Calculated properties

r2SCAN run on CaRuGa2 (Pnma, No. 62) finished: interband ε2 (3 eV) = 15, interband ε2 (5 eV) = 7.2
r2SCAN run on Y2Pt5Au (Pbam, No. 55) finished: states at Fermi level with spin-orbit coupling = 0.43 per eV per atom
r2SCAN run on Sc4Co5Al (P4/mmm) finished: bulk modulus = 108 GPa
r2SCAN run on Ca3Au9Sn2 (Immm, No. 71) finished: states at Fermi level with spin-orbit coupling = 0.36 per eV per atom
r2SCAN run on Mn3FeP2 (Pmc21, No. 26) finished: log moment slope with log volume = 1.09, hydrostatic bulk modulus = 135 GPa
r2SCAN run on RbThS2F (P21/m, No. 11) finished: r2SCAN gap without the coupling = 3.41 eV
r²SCAN+rVV10 run on Cu2C4N2H3SCl (P-1, No. 2) finished: shear modulus = 8.7 GPa, Young's modulus = 23.2 GPa, Poisson ratio = 0.33, density = 2.98 g/cm³, hydrostatic bulk modulus = 17.6 GPa, universal anisotropy index = 7.8
r2SCAN run on TaNbGaC (P-6m2, No. 187) finished: calculated band gap with spin-orbit coupling = 0.00 eV